Simulation summary

Compound; Symmetry; System; Functional; Electronic dielectric constant supplied to AMSET
CuNbMoTe4; Pbcm, #57; temperature: 600, bands: hse06, carriers: holes, doping: 19; perturbation theory (r2SCAN); 17.4
BeGeSb2; I-42d, #122; -; perturbation theory (r2SCAN); 14.2
KNaAl2Sb8; Pmn21, #31; temperature: 600, bands: hse06, carriers: electrons, doping: 19; perturbation theory (r2SCAN); 12.3
BiSiSe3; R-3, #148; temperature: 600, bands: hse06, carriers: electrons, doping: 19; perturbation theory (r2SCAN); 9.6
orthorhombic distrontium germanide; -; -; perturbation theory (r2SCAN); 12.8
W3MoSe8; P-6m2; -; perturbation theory (r2SCAN); 12.0
CaPb4Se5; I4/m; temperature: 600, bands: hse06, carriers: electrons, doping: 19; perturbation theory (r2SCAN); 13.2
rhombohedral bismuth(III) telluride; R-3m, #166; temperature: 300, bands: hse06, carriers: electrons, doping: 19; perturbation theory (r2SCAN); 24.0
RhAsSe; P213, #198; temperature: 600, bands: hse06, carriers: electrons, doping: 19; perturbation theory (r2SCAN); 18.7
Tl3Ni4InO14; R-3m, #166; temperature: 900, bands: hse06, carriers: electrons, doping: 19; perturbation theory (r2SCAN+U); 11.3
Ag2SiTe3; Cmc21, #36; temperature: 600, bands: hse06, carriers: holes, doping: 19; perturbation theory (r2SCAN); 10.2
Te7S2; C2, #5; temperature: 300, bands: hse06, carriers: holes, doping: 19; perturbation theory (r2SCAN); 18.2